{"formula": "4H-silicon carbide", "case": "point defect Pd_Si, polytype 4H, Si h-site, defect charge -1, spin 2S = 3, no carrier-phonon scattering, N_def = 1×10²⁰ cm⁻³, orientational average", "xc": "HSE06 (partly with r²SCAN force constants) + T-matrix and Boltzmann transport", "remark": "the same calculation in r2SCAN missed its lab check on dopants that give free carriers; leaves out scattering by the defect's spin or reorientation; from a small supercell, whose images affect the defect strongly", "lattice thermal conductivity κL at room temperature in the mass-only approximation for defect scattering [W m-1 K-1]": 188}
{"formula": "the aqueous reaction Si(CH3)3(NHSiH3) + H2O → Si(OH)(CH3)3 + SiH3(NH2)", "case": "undissociated molecules at 1 mol/L in pure water, no explicit solvent", "xc": "r²SCAN-D4/SMD//B3LYP-D4", "remark": "checked against only a few measurements", "Gibbs free energy of reaction at 25 °C [kJ mol⁻¹]": -41.7}
{"formula": "InGaZnO4 (amorphous, quench rate = 3 K/ps)", "case": "O atom (bonded to 1 In, 1 Ga and 2 Zn at 1.85 to 2.14 Å), non-defective cell, melt-quench realization 3", "xc": "r2SCAN", "remark": "such values missed their lab check; a learned potential made the glass; the sign means little, as η is near 1", "¹⁷O NMR quadrupolar coupling parameter C_Q [MHz]": 2.27, "quadrupole asymmetry parameter η": 0.91}
{"formula": "F–Cr pair (neutral atoms, isolated)", "case": "lowest electronic state found, relative to the separated-atom limit", "xc": "scalar-relativistic LDA", "remark": "not checked against measurements", "energy relative to the separated atoms at R = 0.9 Å [eV]": 45.07, "energy relative to the separated atoms at R = 1 Å [eV]": 26.11, "energy relative to the separated atoms at R = 1.1 Å [eV]": 13.86, "energy relative to the separated atoms at R = 1.2 Å [eV]": 5.577, "energy relative to the separated atoms at R = 1.3 Å [eV]": 0.224, "energy relative to the separated atoms at R = 1.4 Å [eV]": -2.972}
{"formula": "gas-phase electron-impact dissociative ionization e + Si(O)H → SiO⁺ + H + 2e", "xc": "PBE0-D3(BJ)//ωB97X-D3(BJ)", "remark": "not checked against measurements", "0 K thermochemical limit for the reaction [eV]": 12.45}
{"formula": "CH2CNC* fragmentation step giving CH2C* + CN* on an Ni(111) slab", "xc": "harmonic transition-state theory on optB88-vdW//rev-vdW-DF2", "remark": "the same calculation in rev-vdW-DF2 missed its lab check on barriers", "log₁₀ of the forward rate constant kf (s⁻¹) at 200 °C": 9.5, "log₁₀ of the forward rate constant kf (s⁻¹) at 300 °C": 10.2, "log₁₀ of the forward rate constant kf (s⁻¹) at 400 °C": 10.7, "lg(k_rev/s⁻¹) at 300 °C, site-normalised, unit coverages": 4.2}
{"formula": "cubic gallium arsenide", "case": "point defect Sb_Ga, neutral charge state, defect density 1×10²⁰ cm⁻³", "xc": "HSE06 (partly with r²SCAN force constants) + T-matrix and Boltzmann transport", "remark": "the same calculation in r2SCAN missed its lab check; rough, as its electronic state depends on the k-points; the force constants are rough", "lattice thermal conductivity κL at room temperature for a boundary mean free path of 20 nm [W m-1 K-1]": 5.35, "lattice thermal conductivity κL at room temperature for a boundary mean free path of 100 nm [W m-1 K-1]": 9.25, "lattice thermal conductivity κL at room temperature for a boundary mean free path of 1000 nm [W m-1 K-1]": 12.6}
{"formula": "H-doped SnO2 (P42/mnm, 1.04% of O sites substituted, 5.7×10²⁰ cm⁻³)", "case": "periodic neutral impurities, r2SCAN lattice of the undoped host, spin-orbit coupling neglected", "xc": "r2SCAN", "remark": "the same calculation in HSE06 missed its lab check", "Burstein–Moss shift of the undoped host at the same electron concentration in the rigid-band approximation [eV]": 1.027, "rigid-band electron optical effective mass of the undoped host at equal carrier density [m0]": 0.344, "unscreened plasma energy of the undoped host in the rigid-band approximation at the same electron concentration [eV]": 1.52}
{"formula": "beta-Ga2O3", "sg": "C2/m", "case": "Zn on Ga's site, charge 0, spin 1/2, on the Ga site with 4 O at a mean 1.84 Å, about Cs symmetry, nucleus: O with 1 Zn at 2.02 Å and 2 Ga at 2.04 to 2.05 Å, with the most spin", "xc": "HSE06", "¹⁷O HFC principal value Aii (lowest in magnitude) [MHz]": 76.4, "principal component of A(¹⁷O) with the second-largest magnitude [MHz]": 77.0, "¹⁷O principal hyperfine coupling constant (largest in magnitude) [MHz]": -310, "core-polarization contribution to the ¹⁷O isotropic hyperfine coupling constant [MHz]": 111}
{"formula": "amorphous In-Ga-Zn oxide (In:Ga:Zn = 3:2:1)", "case": "O atom (neighbours Ga at 1.83 Å (which has 4 O), In at 2.18 Å (5 O), In at 2.21 Å (5 O); 2.43 Å from the defect) at interstitial H (charge -1; as H on metal; nearest metals Ga at 1.6 Å, In at 2.5 Å, In at 2.7 Å, Ga at 3.2 Å and Ga at 3.3 Å)", "xc": "HSE06 on r²SCAN geometries", "remark": "such values missed their lab check; a learned potential made the glass; usually not the lowest form at this charge; includes a lasting rearrangement of the glass", "¹⁷O NMR quadrupolar coupling parameter C_Q [MHz]": 7.07, "quadrupole asymmetry parameter η": 0.27}
{"formula": "[Ta(O2)2(OH)2(H2O)]⁻(aq)", "case": "distorted pentagonal bipyramidal, singlet, ligand bound by 4 O; ligand, in any protonation state: peroxide", "xc": "B3LYP-D4/C-PCM with no outer waters", "max. harmonic vib. freq. [cm⁻¹]": 3825}
{"formula": "freestanding (112)-oriented tetragonal HfO2 (P42/nmc) thin film with a thickness of 8 cation layers", "case": "NH3 adsorbed on both surfaces at 1 per 36 Å² each, indexed to lattice parameters 3.6, 3.6 and 5.2 Å", "xc": "r²SCAN+rVV10", "remark": "not checked against measurements; it may have no barrier to the lower form; only metastable", "effective coordination number in cation layer 1 from the surface, averaged over both faces": 5.7, "effective coordination number in cation layer 2 from the surface, averaged over both faces": 6.15, "effective coordination number in cation layer 3 from the surface, averaged over both faces": 7.0, "effective coordination number in cation layer 4 from the surface, averaged over both faces": 6.35}
{"formula": "α-AlF3(01-12) carrying one AlF3 adspecies", "case": "reaction Al(NMe2)2* + F* + HNMe2(g) → Al(NMe2)3* + HF(g) at the added Al atom (originally bonded to 5 F), surface area of 1.92 nm² per cell", "xc": "HSE06-D3(BJ)//r²SCAN+rVV10", "remark": "not checked against measurements", "ligand uptake energy (negative = exothermic) [eV]": 1.23}
{"formula": "gaseous MoO2F2", "case": "name: difluorodioxomolybdenum", "xc": "binary-encounter-Bethe (BEB) theory on Hartree-Fock orbitals with an ωB97M-V threshold", "remark": "not checked against measurements; Hartree-Fock's electronic state may differ from DFT's", "Maxwell-averaged electron ionisation rate coefficient ⟨σv⟩ at Te = 2 eV [m³/s]": 2.5e-17, "Maxwell-averaged electron ionisation rate coefficient ⟨σv⟩ at Te = 3 eV [m³/s]": 3.6e-16, "Maxwell-averaged electron ionisation rate coefficient ⟨σv⟩ at Te = 5 eV [m³/s]": 3.9e-15, "Maxwell-averaged electron ionisation rate coefficient ⟨σv⟩ at Te = 10 eV [m³/s]": 3.1e-14}
{"formula": "pristine Mo(110) compared to a-Al2O3 with a surface OH density of 7.2 per nm²", "case": "initial uptake of GaCl3 after the inhibitor (dimethylamino)trimethylsilane (100 Pa; a full layer wherever it stays), at 10 Pa precursor", "xc": "transition-state theory on optB88-vdW//r²SCAN+rVV10 (no better than guessing on published processes)", "remark": "r2SCAN+rVV10 missed its lab check on sticking probabilities; first steps on ideal surfaces, not a film's selectivity; one patch of a glass that a learned potential made; the limits are for a further step that takes 1 s or no time; the slab has a lower form; this approach missed its lab check on selectivity; uptake on Mo(110) may be too high", "lower bound on the base-10 logarithm of the uptake rate on Mo(110) relative to Al2O3 at 150 °C": 0.0, "upper limit of log10 of the uptake rate on Mo(110) over that on Al2O3 at 150 °C": 3.7}
{"formula": "first-formed intermediate of the etch step in which aqueous HF2⁻ breaks the Si-N linkage of the silicon nitride model compound Si(NH2)2F-NH2", "case": "3 further explicit waters, etchant at 1 mol/L, associative path; at this point: adduct", "xc": "B3LYP-D4/C-PCM", "Si(central)–N(leaving) bond length [Å]": 1.735}
{"formula": "the aqueous cleavage of the Sn-O bond of Sn(OH)3-OIn(OH)2(H2O) (a cluster model of an oxide of In, Ga, Zn or Sn, such as IGZO or ITO) by oxalic acid", "case": "3 further explicit waters, etchant at 1 mol/L, a path on which the metal first binds the new group", "xc": "ωB97M-V/SMD//B3LYP-D4", "remark": "this method missed its lab check; includes the metal's uptake of water; the metal may hold too few waters; forms with a further bridge, which can be much lower, were left out", "electronic energy of the reactant complex relative to the isolated reactants [kJ mol⁻¹]": -94.5, "electronic energy of the intermediate (bond intact, new non-water ligand on the metal) relative to separated reactants [kJ mol⁻¹]": -138.3, "electronic energy ΔE of the second TS (rupture of the Sn–O bond) measured from the separated reactants [kJ mol⁻¹]": -75.9, "electronic energy of the exit-channel complex relative to the separated-reactant asymptote [kJ mol⁻¹]": -91.0}
{"formula": "otherwise H-covered Si(001)-2×1", "case": "band of the Ge-Si stretch of SiH3 bonded to Ge (mixed with the motion of the slab's own bonds; one mode per cell) at the reacting site after the step Si2H6(g) → SiH3* + SiH3* (at neighbouring atoms of two dimers in one row (bare Si and bare Ge)), 2.4 nm² cell", "xc": "r²SCAN+rVV10", "remark": "not checked against measurements; this method's intensities are noisy on Si and Ge, and weak ones by twofold or more; the product may have lower forms; less sure, as it couples to atoms that were held", "IR intensity per cell with the field normal to the surface [km/mol]": 0.0}
{"formula": "gas-phase dissociative electron attachment e⁻ + BF3(SMe2) → BF2(SMe2)⁻ (as loosely held pieces) + F", "xc": "CCSD(T)//ωB97X-D3(BJ)", "remark": "not checked against measurements", "0 K thermochemical limit for the reaction [eV]": 6.24}
{"formula": "gas-phase reaction Rh(MeCp)(chd) → Rh(chd) + MeCp", "case": "chd: 1,3-cyclohexadiene", "xc": "a collision-limit estimate on ωB97M(2)//PBE0-D3(BJ) with Lindemann falloff", "remark": "not checked against measurements; far from the other functionals; a structure keeps a stray imaginary mode", "log10 of the upper-bound first-order rate constant (s⁻¹) at 300 °C under 100 Pa of N2": -23.0}
{"formula": "the aqueous cleavage of the Ge-H bond of Ge(OH)3-H by OH⁻", "case": "3 further explicit waters, etchant at 1 mol/L, associative path", "xc": "DLPNO-CCSD(T)/CBS//B3LYP-D4 plus ωB97M-V/SMD solvation", "remark": "this method missed its lab check", "Gibbs energy change ΔG for forming the prereaction complex from the separated reactants at 25 °C [kJ mol⁻¹]": 4.1, "ΔG at 25 °C from the separated reactants to the first transition state (Ge–O bond formation with hydrogen transfer) [kJ mol⁻¹]": 39.5, "Gibbs free energy at 25 °C of adduct intermediate Int1 referenced to the infinitely separated reactants [kJ mol⁻¹]": 16.0, "Gibbs free energy change ΔG on going from the separated reactants to the second TS (Ge–H scission) at 25 °C [kJ mol⁻¹]": 104.0, "Gibbs free energy change at 25 °C from the separated reactants to the second intermediate, with the bond broken and a new group bonded to the central atom [kJ mol⁻¹]": 90.3, "ΔG(separated reactants → H-transfer TS3) at 25 °C [kJ mol⁻¹]": 89.6}
{"formula": "monoclinic zirconium dioxide", "case": "point defect Ca_Zr, Δμi = 0 for all elements, relative to the elemental phases", "xc": "r²SCAN with HSE06 band edges", "remark": "not checked against measurements", "formation energy with the Fermi level at midgap [eV]": 3.73, "defect charge state q (EF at midgap) [e]": -2}
{"formula": "amorphous In-Ga-Zn oxide (In:Ga:Zn = 3:1:2)", "case": "O atom (bonded to 1 In, 1 Ga and 1 Zn at 1.89 to 2.10 Å) (the higher in coupling of 2 such), defect-free, quenched sample 5", "xc": "r²SCAN with semicore states", "remark": "such values missed their lab check; a learned potential made the glass", "¹⁷O NMR quadrupolar coupling parameter C_Q [MHz]": 4.76}
{"formula": "gas-phase reaction Mo(C6H6)(CO)3 → Mo(C6H6)(CO)2 + CO", "xc": "r²SCAN+rVV10//PBE0-D3(BJ)", "remark": "the same calculation in ωB97M-V missed its lab check", "ΔHr(T = 298 K) [kJ mol⁻¹]": 243.3}